LAK on r2SCAN geometries predicts that a Ga atom (bonded to 5 O; 3.57 Å from the defect) at interstitial H (charge +1; as a hydroxyl; nearest metals Ga at 2.4 Å, Ga at 2.4 Å, Ga at 2.6 Å, Ga at 2.7 Å and Ga at 3.4 Å) in non-crystalline Ga2O3 (remark: such values missed their lab check; a learned potential made the glass; the sign means little, as η is near 1) has a NQCC C_Q for Ga-71 of 8.8 MHz.